| crystal | symmetry | theory | result |
|---|---|---|---|
| monoclinic Tb2Cr2C3 | C2/m, No. 12 | r2SCAN meta-GGA | largest local spin moment inside an atomic sphere, neglecting 4f moments 0.77 Bohr magnetons |
| monoclinic Tl2SmP2S7 | C2/c, No. 15 | r²SCAN+rVV10 | shortest P–S bond length 2.00 Å; shortest Sm–S bond length 2.84 Å; shortest Tl–S bond length 3.15 Å |